DFT results

formula; method; remark; result
gas-phase reaction Zn(OH) → Zn + OH; ωB97M-V//PBE0-D3(BJ); not checked against measurements; "bond dissociation enthalpy at 298 K 175.0 kJ/mol; Gibbs energy change on reaction at 298 K and 1 bar 147 kJ/mol; Gibbs energy change on reaction at 500 K and 1 bar 128 kJ/mol; Gibbs energy change on reaction at 700 K and 1 bar 109 kJ/mol"
gas-phase reaction Hf(OMe)3(OiPr) → Hf(OMe)3 + OiPr; CCSD(T)//PBE0-D3(BJ); not checked against measurements; bond dissociation enthalpy at 298 K 505.9 kJ/mol
gas-phase reaction ZnH(OEt) → Zn(OEt) + H; ωB97M(2)//PBE0-D3(BJ); -; bond dissociation enthalpy at 298 K 341.0 kJ/mol
gas-phase reaction SiH3(OSiH3) → SiH3 + OSiH3; ωB97M-V//PBE0-D3(BJ); not checked against measurements; "bond dissociation enthalpy at 298 K 532.6 kJ/mol; Gibbs energy change on reaction at 298 K and 1 bar 487 kJ/mol; Gibbs energy change on reaction at 500 K and 1 bar 453 kJ/mol; Gibbs energy change on reaction at 700 K and 1 bar 419 kJ/mol"
gas-phase reaction TiH4 → TiH3 + H; CCSD(T)//PBE0-D3(BJ); not checked against measurements; bond dissociation enthalpy at 298 K 235.5 kJ/mol
the gas-phase reaction YCl2(OMe) → YCl2 + OMe; r²SCAN-D4//PBE0-D3(BJ); not checked against measurements; bond dissociation enthalpy at 298 K 468.4 kJ/mol
the gas-phase reaction GaF(OH)2 → GaF(OH) + OH; ωB97M-V//PBE0-D3(BJ); not checked against measurements; "bond dissociation enthalpy at 298 K 415.0 kJ/mol; Gibbs energy change on reaction at 298 K and 1 bar 367 kJ/mol; Gibbs energy change on reaction at 500 K and 1 bar 334 kJ/mol; Gibbs energy change on reaction at 700 K and 1 bar 302 kJ/mol"
gas-phase reaction Ti(NMe2)3(OPh) → Ti(NMe2)3 + OPh; ωB97M(2)//PBE0-D3(BJ); not checked against measurements; bond dissociation enthalpy at 298 K 395.9 kJ/mol